Calculations on near-interfacial nitrogen vacancy in the Al₂SiO₅/GaN(0001) system (0.8 Å into the GaN from interface 2 (N-face (0001̄) GaN against Al₂SiO₅), site bonded to 3 Ga + 1 Si) with HISS (remark: one site in one model; one charge is only metastable; not converged with the cell's size; the same calculation in HSE06 missed its lab check) yield an ε(-2/-3) − E_VBM, GaN of 4.92 eV.

Calculations on an Ga3-coordinated Se that takes the place of an N dangling-bond atom near the interface of SiO₂ deposited on polar-face GaN (1.1 Å deep in GaN, interface 2, N-face (0001̄) GaN/SiO₂) with hybrid DFT (HSE06) (remark: one site in one model; this method missed its lab check) yield an ε(+1/0) − E_VBM, GaN of 0.37 eV.

With hybrid DFT (HSE06), we obtain for Si on Ga's site with added H near the interface of Si3N4 on the polar faces of GaN (3.3 Å into the GaN from interface 1, the Ga face, (0001), of GaN against Si3N4) (remark: one site in one model; the passivant doesn't stay bonded at the defect; its depth differs with its charge; this method missed its lab check) an ε(+2/+1) − E_VBM, GaN of 2.51 eV and an ε(+1/0) − E_VBM, GaN of 2.79 eV.

With DFT (r2SCAN), we obtain for near-interfacial oxygen vacancy in the Al₂O₃/GaN(0001) system (Ga-face (0001) GaN/a-Al₂O₃ interface 1, 4.8 Å into the Al₂O₃) (remark: one site in one model; one charge is only metastable; includes a wider rearrangement of the stack; the defect moves or rebonds away from this site; a lower structure may be missing; the same calculation in HSE06 missed its lab check) an ε(+2/+1) − E_VBM, GaN of 3.54 eV.

With DFT (r2SCAN), we obtain for H_i near the HfO₂/GaN(0001) interface (Ga-face (0001) GaN/amorphous HfO₂ interface 1, 1.0 Å on the a-HfO₂ side, bonded to 1 O in charge state +1, to 2 Hf in charge state -1) (remark: one site in one model; a metastable level in HSE06; the H stays a proton, with its electrons on the stack's own atoms; not converged with the cell's size; the same calculation in HSE06 missed its lab check) an ε(0/-1) − E_VBM, GaN of 0.77 eV.